Simulation summary

r2SCAN meta-GGA run on Ga2O3 with an amorphous structure, Ga atom (bonded to 5 O; 3.57 Å from the defect) at an O vacancy holding one H (charge +1; as H on metal; the missing O was bonded to 3 Ga; nearest metals Ga at 1.6 Å, Ga at 2.8 Å, Ga at 3.0 Å, Ga at 3.1 Å and Ga at 3.3 Å) (remark: not checked against measurements; a learned potential made the glass; without the cell's charged background, about 0.2 eV higher per unit of positive charge; with the core hole its sign may differ) finished: initial-state Ga 1s binding-energy shift (relative to its element's mean in the defect-free film) = -0.28 eV, initial-state Ga 1s binding-energy shift (relative to the same atom without the defect) = 0.13 eV
r2SCAN meta-GGA run on a-GaZnO (Ga:Zn = 2:1), Ga atom (bonded to 4 O; 3.81 Å from the defect) at an O vacancy holding one H (charge +1; as H on metal; the missing O was bonded to 2 Ga and 1 Zn; nearest metals Ga at 1.7 Å, Zn at 1.8 Å, Ga at 3.0 Å, Zn at 3.3 Å and Ga at 3.5 Å) (remark: not checked against measurements; a learned potential made the glass; without the cell's charged background, about 0.2 eV higher per unit of positive charge; with the core hole its sign may differ) finished: initial-state Ga 1s binding-energy shift (relative to its element's mean in the defect-free film) = -0.03 eV, initial-state Ga 1s binding-energy shift (relative to the same atom without the defect) = -0.09 eV
r2SCAN meta-GGA run on low-density amorphous structure of InGaZnO4 at 4.75 grams per cubic centimetre, Ga atom (with a share of the trapped electrons; neighbours O at 1.85, 1.88 and 1.89 Å; nearest metal Zn at 2.45 Å; 4.6 Å from the defect) at interstitial H (charge -1; as a hydroxyl; nearest metals Zn at 2.6 Å, Zn at 2.7 Å, In at 3.0 Å, Ga at 3.5 Å and In at 3.8 Å) (remark: not checked against measurements; a learned potential made the glass; the structure isn't a minimum in HSE06; metals trap two of the electrons, and in HSE06 such forms are almost never as stable as charge +1; includes a lasting rearrangement of the glass; without the cell's charged background, about 0.2 eV higher per unit of positive charge; with the core hole its sign may differ) finished: initial-state Ga 1s binding-energy shift (relative to its element's mean in the defect-free film) = -0.41 eV, initial-state Ga 1s binding-energy shift (relative to the same atom without the defect) = -0.17 eV
r2SCAN meta-GGA run on amorphous Ga-Zn oxide (Ga:Zn = 5:1), Ga atom (bonded to 4 O; 2.47 Å from the defect) at interstitial H (charge -1; as a hydroxyl; nearest metals Ga at 2.4 Å, Ga at 2.5 Å, Ga at 2.6 Å, Ga at 2.6 Å and Ga at 2.9 Å) (remark: not checked against measurements; a learned potential made the glass; metals trap two of the electrons; includes a lasting rearrangement of the glass; without the cell's charged background, about 0.2 eV higher per unit of positive charge; with the core hole its sign may differ) finished: initial-state Ga 1s binding-energy shift (relative to its element's mean in the defect-free film) = -0.09 eV, initial-state Ga 1s binding-energy shift (relative to the same atom without the defect) = 0.33 eV
r2SCAN meta-GGA run on amorphous In-Ga oxide (In:Ga = 1:5), Ga atom (bonded to 5 O; 3.66 Å from the defect) at an O vacancy holding two H (charge 0; as two H on metals; the missing O was bonded to 3 Ga; nearest metals Ga at 1.9 Å, Ga at 1.9 Å, Ga at 2.1 Å, Ga at 3.1 Å and Ga at 3.6 Å) (remark: not checked against measurements; a learned potential made the glass; with the core hole its sign may differ) finished: initial-state Ga 1s binding-energy shift (relative to its element's mean in the defect-free film) = -0.12 eV, initial-state Ga 1s binding-energy shift (relative to the same atom without the defect) = -0.11 eV
r2SCAN meta-GGA run on a-InGaO (In:Ga = 1:2), Ga atom (bonded to 4 O; to 5 O without the defect; 2.28 Å from the defect) at an O vacancy holding two H (charge +2; as one H on metal and a hydroxyl; the missing O was bonded to 3 Ga; nearest metals Ga at 1.8 Å, Ga at 2.3 Å, Ga at 2.7 Å, Ga at 3.0 Å and Ga at 3.0 Å) (remark: not checked against measurements; a learned potential made the glass; without the cell's charged background, about 0.2 eV higher per unit of positive charge; with the core hole its sign may differ) finished: initial-state Ga 1s binding-energy shift (relative to its element's mean in the defect-free film) = -0.02 eV, initial-state Ga 1s binding-energy shift (relative to the same atom without the defect) = 0.31 eV
r2SCAN meta-GGA run on a-GaZnO (Ga:Zn = 1:1), Ga atom (bonded to 4 O; 3.60 Å from the defect) at an O vacancy holding one H (charge +1; as H on metal; the missing O was bonded to 2 Ga and 1 Zn; nearest metals Ga at 1.8 Å, Zn at 2.0 Å, Ga at 3.1 Å, Ga at 3.5 Å and Zn at 3.6 Å) (remark: not checked against measurements; a learned potential made the glass; without the cell's charged background, about 0.2 eV higher per unit of positive charge; with the core hole its sign may differ) finished: initial-state Ga 1s binding-energy shift (relative to its element's mean in the defect-free film) = 0.47 eV, initial-state Ga 1s binding-energy shift (relative to the same atom without the defect) = -0.05 eV
r2SCAN meta-GGA run on a-InGaO (In:Ga = 3:1), Ga atom (bonded to 4 O; 3.46 Å from the defect) at an O vacancy holding one H (charge -1; as H on metal; the missing O was bonded to 2 In and 2 Ga; nearest metals Ga at 1.8 Å, In at 2.3 Å, In at 2.6 Å, Ga at 3.4 Å and Ga at 3.5 Å) (remark: not checked against measurements; a learned potential made the glass; the structure isn't a minimum in HSE06; it may ionize in a larger cell; metals trap two of the electrons, and in HSE06 such forms are almost never as stable as charge +1; includes a lasting rearrangement of the glass; without the cell's charged background, about 0.2 eV higher per unit of positive charge; with the core hole its sign may differ) finished: initial-state Ga 1s binding-energy shift (relative to its element's mean in the defect-free film) = 0.10 eV, initial-state Ga 1s binding-energy shift (relative to the same atom without the defect) = -0.17 eV